Computed values

At the r²SCAN+D3(BJ) level, Pd4Au3Sn in No. 139 (remark: doubtful: it includes the strain energy of another functional's geometry) shows an E_form of -0.30 eV/atom.
At the HSE level, the (001) surface of Hf2Mo2C3 in C2/m (15.6 Å film) shows a work function φ of 3.90 eV.
At the GGA-PBEsol level, In6HgTe4 in P-1 shows a bulk modulus B of 36 GPa.
At the r²SCAN level, a Nb-for-Hf substitution (8-fold site) in Hf5Sn3 in No. 193 (1 out of 20) shows a substitutional energy of 0.09 eV.